Simulation summary

MACE-MPA-0 (machine-learned potential) gives Ba2AlAsO6 in Fm-3m a bulk elastic modulus of 156 GPa.
PBEsol predicts that Ba4SnGeSeS7 in P1 has a cell volume per atom of 28.1 Å³/atom.
vdW-DF2 gives TiZr2S6 in C2/m, #12 a formation enthalpy of -1.67 eV per atom.
HSE12+SOC predicts that TaNb2Mo5 in I4/mmm, #139 (ε_biax = -1% in the (001) plane) has a cell volume per atom of 16.0 Å³/atom.
SevenNet-0 (machine-learned potential) predicts that Sr8RuIr3 in Pm-3m (+1% uniaxial strain along [111]) has a cell volume per atom of 32.8 Å³/atom.
HSE06 predicts that Ti3Mo2Al in P4/mmm, #123 has a calculated band gap of 0.00 eV.
SevenNet-l3i5 (machine-learned potential) gives Zr3P2O3 in Cmcm, #63 (remark: without LO-TO splitting) a highest-frequency Γ mode without LO–TO splitting of 689 cm⁻¹.
G0W0+BSE predicts that RbMgAgTe2 in I-4m2, #119 (uniaxial strain ε = -0.5% along [001]) has a n(589 nm) with excitonic effects of 2.662.
PBEsol gives BaSr3Ga4In4 in Pm, #6 (remark: without LO-TO splitting) a highest-frequency Γ mode without LO–TO splitting of 172 cm⁻¹.
PBEsol gives Zr3Ta6B2C in C2/m, #12 a formation enthalpy of -0.26 eV per atom.
r2SCAN+D3(BJ)-ATM gives Ba3Sc2Cu2O5S2 in I4/mmm (-1.5% uniaxial strain along [001]) a lowest zone-center optical phonon frequency (negative if imaginary) of 45.81 cm⁻¹, a mean clamped-ion dielectric constant of 5.386 and a long-wavelength refractive index n∞ averaged over polarisation directions of 2.321.
HISS gives magnesium indium selenide (MgIn2Se4) in I-42m, #121 (ε_biax = +0.8% in the (110) plane) a lowest zone-center optical phonon frequency (negative if imaginary) of 68.70 cm⁻¹.
rVV10 gives titanium trisulfide (TiS3) in Cmcm, #63 (ε_biax = -0.75% in the (010) plane) a strain-induced change in total energy of 1.018 meV atom⁻¹ and a mean in-plane stress σ∥ (positive = tensile) of -1.142 GPa.
rVV10 predicts that Sn2As2STe4 in P-3m1, #164 has a cell volume per atom of 29.5 Å³/atom.
PBEsol predicts that Hf6CNO in P312, #149 (uniaxial strain ε = -4.5% along [1-100]) has a lowest zone-center optical phonon frequency (negative if imaginary) of 85.95 cm⁻¹.
HSE06 predicts that MgAl2SnAs4 in I-42m, #121 has a formation enthalpy of -0.50 eV per atom.
PBEsol gives Lu2Ti2O7 in C2/m a formation enthalpy of -3.37 eV per atom.
PET-OMat-S (machine-learned potential) predicts that Ge3N2 in R-3m, #166 (remark: without LO-TO splitting) has a highest-frequency Γ mode without LO–TO splitting of 518 cm⁻¹.
PBEsol predicts that CN in Pnnm, #58 (uniaxial strain ε = +0.5% along [010]) has a cell volume per atom of 6.1 Å³/atom.
HSE06 gives BeZnTeSe in P1, #1 a mixing energy relative to BeZnTe2 and BeZnSe2 in the R3m structure of 40.42 meV atom⁻¹.
DD-r2SCANH predicts that AgMg2AlS4 in I-42m, #121 has a calculated band gap of 4.38 eV.
HSE06 predicts that WCo2 in Fd-3m has a lowest zone-center optical phonon frequency (negative if imaginary) of 109.0 cm⁻¹.
PET-OMAD-S (machine-learned potential) gives Cd2Mg2SeTe3 in R3m, #160 a Hill shear modulus of 12.42 GPa, a Young's modulus E in the Hill approximation of 33.69 GPa, an elastic stiffness coefficient c11 of 60.01 GPa, an elastic stiffness coefficient c12 of 31.02 GPa, an elastic stiffness coefficient c13 of 27.08 GPa and an elastic stiffness coefficient c33 of 61.80 GPa.
SevenNet-0 (machine-learned potential) predicts that Ga4PAs2Sb in I-4, #82 has a lowest zone-center optical phonon frequency (negative if imaginary) of 75.76 cm⁻¹.